1. threefold vacancy beside Sc in polar HfO2 at Δμ(O) = −2 eV: VASP (PBEsol, Makov-Payne) thermodynamic trap depth for the first electron 1.46 eV, first-electron relaxation energy 0.993 eV, binding energy 0.926 eV